Task: estimate the SevenNet-l3i5 (machine-learned potential) result for Al2PtNb (P4/mmm, #123) (-0.75% uniaxial strain parallel to [001]).
Answer: softest optical mode frequency at q = 0 (negative if unstable) 97.96 cm-1

Q: What does HSE06+D3(BJ) give for PoTeCl2 (C2/m, #12)?
A: The effective mass of electrons is 0.21 m₀.

Q: What does mBEEF give for cubic double perovskite TaScBa2O6?
A: The enthalpy of formation is -3.47 eV per atom.

Task: estimate the r2SCAN+D3(BJ)-ATM result for GaPdZrLi (I-4m2, #119).
Answer: volume 15.5 A^3/atom

Task: estimate the mBJ result for ordered In0.5Ga0.25Al0.25P0.75Sb0.25 (Cm, #8) (-2% (001) biaxial strain).
Answer: calculated bandgap 0.91 eV

Task: estimate the r2SCAN result for AgHf5 (P4/mmm, #123) (remark: without LO-TO splitting).
Answer: top zone-centre optical mode 144 cm-1

Q: What does PBEsol give for ordered SrAgP0.5As0.5 (P-6m2, #187)?
A: The volume is 23.3 A^3/atom.

Task: estimate the r2SCAN+rVV10 result for ScHgRbF6 (P312, #149).
Answer: calculated bandgap 3.96 eV

Q: What does SCAN give for Ir2HfSi2 (I4/mmm, #139)?
A: The density of states within about 0.2 eV of the Fermi energy is 0.290 states/eV per atom.

Task: estimate the HSE06 result for InCd2KSe4 (I-42m, #121) (remark: doubtful: it relaxed to a cell whose proportions differ from the given one's by over 8%).
Answer: calculated direct band gap 1.663 eV, orientationally averaged effective hole mass (harmonic average) 0.511 m₀, Hill shear modulus 8.50 GPa, VRH-averaged elastic modulus E 23.62 GPa, νH 0.389 and vL (polycrystal) 3.206 km s⁻¹

Q: What does r2SCAN give for Ba2CoAuN (P4/mmm) (at 4.5 GPa)?
A: The density of states within about 0.2 eV of the Fermi energy is 0.415 states/eV per atom.

Q: What does r2SCAN give for Sr2GeO4 (I4/mmm) (+2% biaxial strain in the (001) plane)?
A: The E_strained − E_unstrained is 7.265 meV/atom and the half-trace of the in-plane stress tensor (compression negative) is 4.299 GPa.

Q: What does PBEsol give for HgCu2BrCl2I (P1, #1) (+1.6% biaxial (001) strain at constant perpendicular cell length)?
A: The softest optical mode frequency at q = 0 (negative if unstable) is 30.06 cm-1.

Task: estimate the PET-MAD-S 1.6 (machine-learned potential) result for PbSnCd2As4 (I-42m, #121).
Answer: volume 29.1 A^3/atom

Task: estimate the r2SCAN result for Li6PN (P-6m2) (1 + 1 superlattice).
Answer: enthalpy of formation -0.54 eV per atom

Task: estimate the HISS result for ordered MnRu2Al1.5In1.5 (I4/mmm, #139).
Answer: magnetization M 0.73 μ_B/atom

Task: estimate the PBEsol result for RhNaCs2F6 (Fm-3m, #225).
Answer: calculated direct band gap 1.881 eV

Q: What does PBEsol give for ordered In0.6Al0.4P0.4Sb0.6 (R3m, #160)?
A: The softest optical mode frequency at q = 0 (negative if unstable) is 25.53 cm-1.

Q: What does PBEsol give for ordered Y2Se1.5S0.5Te (C2, #5)?
A: The volume is 30.4 A^3/atom.

Q: What does HSE06+D3(BJ) give for WReS3Se (P3m1)?
A: The volume is 17.0 A^3/atom.

Task: estimate the evGW0@r2SCAN result for BaGe2Br6 (C2/m) (on the lattice of PbGe2Br6).
Answer: calculated bandgap 3.95 eV

Q: What does DD-RSH-CAM give for NaBa4CuC2O10 (I-42m) (at 6 GPa)?
A: The calculated bandgap is 5.25 eV.

Q: What does PBEsol give for FeYSr2O6 (Fm-3m, #225) (remark: not the ground state)?
A: The softest optical mode frequency at q = 0 (negative if unstable) is -132.4 cm-1.

Q: What does LAK give for HgPdYGe2 (F222, #22)?
A: The density of states within about 0.4 eV of the Fermi energy is 0.239 states/eV per atom.